| Formula | Space group | Method | Result |
|---|---|---|---|
| Tl3(B12H12)Cl | R-3m | r²SCAN shifted to the HSE06 gap | absorption threshold for vertical transitions at α = 1 μm⁻¹ 5.04 eV; calculated absorption onset relative to the band gap 0.07 eV; absorption threshold for vertical transitions at α = 10 μm⁻¹ 5.10 eV; linear absorption coefficient (direct transitions, 589 nm) 0.00 per μm; limiting efficiency of a 0.5-micrometre-thick solar cell based on the direct absorption spectrum 0.0 % |
| CrMnAlC | P-3m1 | DFT (r2SCAN) | normalized volume derivative of the magnetic moment, (V/M)(dM/dV) 3.01; bulk modulus of elasticity 169 GPa |